Simulation summary

Crystal; Symmetry; Case; Theory; Substitution energy E_sub [eV]
NaHgPO4; Cmcm; F substituting for O (site 2 of 2), 1 in 16; PBEsol; 0.0